Calculated properties

formula & space group & system & method & remark & result \\
\hline
Si–H bond scission by OH⁻(aq) in the SiGe model cluster Si(GeH$_{3}$)(SiH$_{3}$)$_{2}$–H & - & 3 additional explicit H₂O, etchant at 1 mol L⁻¹, associative reaction path & r2SCAN-D4/SMD//B3LYP-D4 & this method missed its lab check & Gibbs energy of the reactant complex relative to the separated reactants (25 °C) 31.1 kJ/mol; Gibbs energy of the first transition state relative to the separated reactants (Si-O forms, 25 °C) 53.4 kJ/mol; Gibbs energy of the intermediate relative to the separated reactants (adduct, 25 °C) 27.8 kJ/mol; Gibbs energy of the second transition state relative to the separated reactants (Si-H breaks and H transfer, 25 °C) 77.2 kJ/mol; Gibbs energy of the product complex relative to the separated reactants (25 °C) -56.2 kJ/mol \\
acetic acid adsorbed on amorphous Al2O3 with 7.2 OH per nm² & - & coverage 0.90 per nm², intact & RPBE-D3//r2SCAN+rVV10 & not checked against measurements; one small patch, and a learned potential made the glass; the surface is metastable, as it has a lower form & adsorption energy (negative if bound) -1.12 eV \\
the aqueous cleavage of the In-P bond of In(OH)2(H2O)-PH2 (a cluster model of InP) by acid hydrolysis with H3O⁺ & - & 3 further explicit waters, etchant at 1 mol/L, hydrolysis & ωB97M-V/C-PCM//B3LYP-D4 & this method missed its lab check; the change with temperature is unreliable; the metal has fewer neighbors than in many solids, so may react far more easily than its film; the metal may hold too few waters; ωB97M-V's barriers on metals are below measured ones & log10 of the Eyring rate per bond in s⁻¹ (80 °C, 1 mol/L of etchant) -3.1; log10 of the Eyring rate per bond in s⁻¹ (160 °C, 1 mol/L of etchant) -0.1 \\
Si & Fd$\bar{3}$m & brittle cleavage along a (111) sheet of Ti solutes occupying Si lattice sites, Ti coverage 1.95 atoms nm⁻² or 1 per 4 primitive 1×1 cells, no net cell charge, cleavage through a 2.36 Å interlayer gap & r2SCAN meta-GGA & on a k-mesh that may miss the band edges & calculated band gap (at a rigid opening of 0.25 Å) 0.56 eV; calculated band gap (at a rigid opening of 0.45 Å) 0.53 eV; calculated band gap (at a rigid opening of 0.6 Å) 0.50 eV; calculated band gap (at a rigid opening of 0.65 Å) 0.50 eV; calculated band gap (at a rigid opening of 0.9 Å) 0.42 eV; calculated band gap (at a rigid opening of 1.4 Å) 0.00 eV \\
4H-SiC & - & boron–vacancy complex ($\mathrm{B_{Si}}$–$\mathrm{Vac_{C}}$), 4H polytype, charge 0, spin 1/2, on the hexagonal site of C and the quasi-cubic site of Si, about Cs symmetry, nucleus: B with 3 C at 1.63 to 1.64 Å, part of the defect, 3.54 Å from the atom with the most spin & DD-PBE0 on HSE06 geometries & - & isotropic ¹¹B hyperfine coupling a -0.72 MHz; axial ¹¹B hyperfine coupling b (A∥ = a + 2b) 0.50 MHz; quadrupole coupling eQVzz/h of ¹¹B 4.02 MHz; net spin on the atom (in its Voronoi cell) 0.004 electrons \\
tetragonal P42/nmc ZrO$_{2}$ with La and Mo substituting 6.25% and 3.12% of the cations, respectively & - & relaxed lattice parameters and positions (zero stress), one Zr$_{29}$La$_{2}$MoO$_{64}$ SQS, no configurational averaging & r2SCAN+rVV10 & - & mean Bader charge of La 2.16 e; mean Bader charge of Zr 2.69 e; mean Bader charge of Mo 2.81 e; mean Bader charge of O -1.33 e \\
Al-substituted rutile TiO$_{2}$ (8-f.u. supercell, 2 Al_Ti, 1 oxygen vacancy) & - & most stable structure found, monoclinic Cm, (110) film epitaxially constrained to RuO$_{2}$, axes referred to ideal rutile with a ≤ b & r2SCAN+rVV10 & not checked against measurements; the cell is polar, so this may be a frozen ferroelectric's response; undoped rutile TiO2 comes out much too soft; includes local shifts around the defects & ionic polarization from formal charges 17.8 μC/cm² \\
amorphous SiO$_{2}$ with 4.1 OH groups/nm² & - & Xe atom (in FXe; bonded to F, and to O of the surface) of reacted XeF2 (split into FXe (on O) and F (on Si)), areal coverage of 0.69 per square nanometer & r2SCAN ΔSCF on r2SCAN+rVV10 geometries & not checked against measurements; one small patch, and a learned potential made the glass; the surface is metastable, as it has a lower form; other products may be lower & initial-state part of the Xe 3d5/2 shift (relative to Xe bonded to 2 F in gaseous XeF2) -0.08 eV \\